Computed values

## bare Mo(110) surface relative to amorphous Al2O3 with 7.2 OH nm⁻², initial uptake of (cyclopentadienyl)indium with no inhibitor, precursor at 10 Pa
transition-state theory on rev-vdW-DF2//r²SCAN+rVV10 (no better than guessing on published processes) results
remark: this method missed its lab check on sticking probabilities; first steps on ideal surfaces, not a film's selectivity; one patch of a glass that a learned potential made; the slab has a lower form; this approach missed its lab check on selectivity; uptake on Mo(110) may be too high
log10 of the uptake rate ratio of Mo(110) to Al2O3 at 150 °C: 2.8
log10 of the uptake rate ratio of Mo(110) to Al2O3 at 250 °C: 3.0
log10 of the uptake rate ratio of Mo(110) to Al2O3 at 350 °C: 3.1